Rb2 Se2 (space group P-62m, no. 189) was studied in GW (G₀W₀@r²SCAN), where its calculated Eg (direct) equals 3.53 eV, its Z_VBM equals 0.79, its Z_CBM equals 0.81, its calculated band gap including spin-orbit coupling equals 3.09 eV and its calculated direct gap Eg,dir with spin-orbit coupling included equals 3.43 eV. Within r²SCAN, FrAm(PO4)2 (space group C2/m) is found to have a valence band effective density of states Nv at 300 K of 1e+20 cm^-3, an energy separation to the next valence band of the same spin of 0.14 eV and an energy spacing ΔE between the α- and β-spin valence-band tops of 0.40 eV. Ga1 Mg4 Rh5 (space group P4/mmm, no. 123) was studied in r²SCAN, where its density of states at the Fermi energy equals 0.40 per eV per atom. Ca1 Rb2 S4 U1 (space group P2/m, no. 10) was studied in r²SCAN+rVV10, where its formation energy equals -1.91 eV per atom. Within r²SCAN, Pb1 Pd3 (space group Pm-3m, no. 221) is found to have a perceptual lightness L* of 86, an a* of 0.00, a CIE b* of 3 and a C* (CIELAB color) of 3. Within r²SCAN+rVV10, Cs2NaGeSb2 (space group Ibam) is found to have a number of 5p electrons per cesium atom in filled states of 6.0, an occupied Cs 5p band centre relative to EF of -10.18 eV, a number of 4s electrons per germanium atom in filled states of 1.7, an occupied Ge 4s band centre relative to EF of -8.24 eV, a number of 4p electrons per germanium atom in filled states of 2.5 and a number of 5s electrons per antimony atom in filled states of 1.7. Within r²SCAN, As1 S3 Sc4 (space group Cmmm, no. 65) is found to have a shear elastic modulus of 61.7 GPa, a Young's modulus (Y) of 154 GPa, a Poisson ratio (ν) of 0.25, a crystal density of 3.96 g/cm³, a bulk modulus under hydrostatic loading of 101 GPa and a universal anisotropy index (5G_V/GR + KV/KR − 6) of 0.89. Within r²SCAN+rVV10, ZnPd(NH3)4(C2O4)2·4H2O (space group I222) is found to have an energy separation between the two highest valence bands of 0.17 eV. In3 Sr1 Zn1 (space group Cmcm, no. 63) was studied in r²SCAN, where its shear elastic modulus equals 26.9 GPa, its Young's modulus (Y) equals 67.7 GPa, its Poisson ratio (ν) equals 0.26, its crystal density equals 6.36 g/cm³, its bulk modulus under hydrostatic loading equals 46.4 GPa and its universal anisotropy index (5G_V/GR + KV/KR − 6) equals 0.08. Sc2HfS4 (space group Cmmm) was studied in r²SCAN, where its average Bader volume of Sc equals 10.4 Å^3, its average Bader volume of Hf equals 12.7 Å^3 and its average Bader volume of S equals 26.1 Å^3. Within r²SCAN+rVV10, Cu1 Hf1 Rb1 Se3 (space group P21/m, no. 11) is found to have a magnitude of the Cu quadrupole coupling constant of 11.3 MHz, a highest pure quadrupole resonance frequency of copper of 5.64 MHz, an electric field gradient Vzz at Hf of -8.76 ×10²¹ V/m², a Hf quadrupolar asymmetry parameter ηQ of 0.36, a magnitude of the Hf quadrupole coupling constant of 713 MHz and a highest pure quadrupole resonance frequency of hafnium of 151 MHz. C10H13NO5 (space group P-1) was studied in r²SCAN+rVV10, where its nearest-neighbour H–O distance equals 0.98 Å, its nearest-neighbour H–N distance equals 1.04 Å, its nearest-neighbour C–H distance equals 1.08 Å, its nearest-neighbour C–O distance equals 1.22 Å and its shortest C–C distance equals 1.38 Å. La4Pt2Ag5 (space group P2/m) was studied in r²SCAN, where its σ_abs/V for a small spherical nanoparticle in water at λ = 400–700 nm equals 25 μm²/μm³ and its σ_abs/V for a small spherical nanoparticle in water at λ = 700–1350 nm equals 6.4 μm²/μm³. Mn3 O32 P8 Zn9 (space group P-1, no. 2) was studied in r²SCAN+U, where its average Bader volume of Zn equals 10.4 Å^3, its average Bader volume of Mn equals 10.3 Å^3, its average Bader volume of P equals 2.8 Å^3 and its average Bader volume of O equals 15.4 Å^3. Mg5ZrZn6 (space group Cmmm) was studied in r²SCAN, where its average volume per atom equals 17.5 A^3/atom. Within r²SCAN, Cu2CdO4 (space group I41/a) is found to have an electric field gradient Vzz at Cu of -10.2 ×10²¹ V/m², a Cu quadrupolar asymmetry parameter ηQ of 0.25, a magnitude of the Cu quadrupole coupling constant of 54.1 MHz, a highest pure quadrupole resonance frequency of copper of 27.4 MHz, an electric field gradient Vzz at Cd of -0.157 ×10²¹ V/m² and a Cd quadrupolar asymmetry parameter ηQ of 0.00. Ca1 Cl3 Rb1 (space group I4/mcm, no. 140) was studied in r²SCAN+rVV10 shifted to the HSE06 gap, where its long-wavelength refractive index equals 1.63, its high-frequency dielectric constant equals 2.67, its refractive index n (λ = 589 nm) equals 1.65, its optical anisotropy Δn in the long-wavelength limit equals 0.006, its Δn(589 nm) equals 0.006 and its Abbe value equals 47. Within HSE, Na2Pd(NO2)4 (space group Pna21) is found to have a calculated Eg (direct) of 3.75 eV and a calculated band gap including spin-orbit coupling of 3.68 eV. Within r²SCAN, As2 Pd6 Si1 (space group P-62m, no. 189) is found to have an average volume per atom of 15.0 A^3/atom. Ac1 K2 Pu1 S4 (space group P2/m, no. 10) was studied in r²SCAN+rVV10, where its effective hole mass parallel to b equals 2.5 m₀, its hole effective mass along the a axis equals 5.8 m₀ and its hole effective mass mh* normal to the (001) plane equals 42 m₀. La1 Sc1 Zn2 (space group P4/mmm, no. 123) was studied in r²SCAN, where its ρλ along the worst axis equals 23.5 ×10⁻¹⁶ Ω m² and its transport spin polarization equals -36 %. Within r²SCAN, Co1 Fe1 Mn2 N4 (space group I-4, no. 82) (remark: metallic, and in good metals electrons carry most of the heat) is found to have a K/G of 2.99, a longitudinal acoustic velocity of 6.62 km s⁻¹, a speed of sound (transverse waves) of 3.18 km s⁻¹, an average sound speed v_avg of 3.58 km s⁻¹, a Debye temperature of 486 K and a κph,min of 1.5 W m-1 K-1. Within r²SCAN, Hf1 Mg1 Pd1 Zr1 (space group P4mm, no. 99) is found to have a C11 of 166 GPa, a C12 of 62.0 GPa, a C13 of 74.5 GPa, a C33 of 105 GPa, a C44 of 62.4 GPa and a C66 of 50.4 GPa. Fe1 La1 N3 (space group C2/m, no. 12) was studied in r²SCAN, where its electric field gradient Vzz at La equals 10.2 ×10²¹ V/m², its La quadrupolar asymmetry parameter ηQ equals 0.85, its magnitude of the La quadrupole coupling constant equals 50.8 MHz, its highest pure quadrupole resonance frequency of lanthanum equals 10.0 MHz, its electric field gradient Vzz at Fe equals -9.06 ×10²¹ V/m² and its Fe quadrupolar asymmetry parameter ηQ equals 0.75.